First-principles data

crystal	symmetry	case	lab value	functional	result
BeAl2TiO6	No. 2	-	-	DFT (r2SCAN)	shear modulus 128.8 GPa; Young's modulus 322 GPa
NaSnF3	P63mc	-	-	DFT (r2SCAN)	calculated E_gap 4.64 eV
Li2B2O3F2	No. 4	-	-	DFT (r2SCAN)	net magnetization 0.00 μB per atom
CsK2P	No. 186	-	-	DFT (r2SCAN)	ΔHf -0.32 eV per atom
LiHgMoO4	No. 2	-	-	DFT (r2SCAN)	partial charge on oxygen from Bader analysis -1.07 e
BaFeNS	No. 63	-	-	r²SCAN+rVV10	net magnetization 0.00 μB per atom
LiTeF5	P4/n	-	-	DD-r²SCANH with spin-orbit coupling	DD-r²SCANH Eg(min. direct) − Eg(fundamental) 0.00 eV
RbFe2O4	I-4	-	-	DFT (r2SCAN)	volume per atom 17.4 Å³/atom
NiCrF6	No. 148	-	-	r²SCAN+U	net magnetization 0.00 μB per atom
CaCu2S2	I41/amd	compare: structure	-	PBEsol against the same structure	PBEsol energy above the lower-energy polymorph reported for this attempt 92 meV/atom
cobalt manganite	No. 88	transition: Curie	CoMn2O4 (I41/amd): Curie-Weiss temperature = -550 K (quenched from 1250 C)	r²SCAN+U fit to orders	Curie–Weiss temperature ΘCW from exchange parameters fitted to magnetic orderings -177 K; magnon bandwidth from energy mapping 43 meV; Dsw (energy-mapping method) 118 meV Å²
Ca2MnPCl3	No. 156	-	-	r²SCAN+rVV10	maximum local moment m_max 3.84 μ_B; magnetization 0.00 T; energetic preference for ferromagnetism over the lowest-lying alternative ordering -401 meV per magnetic atom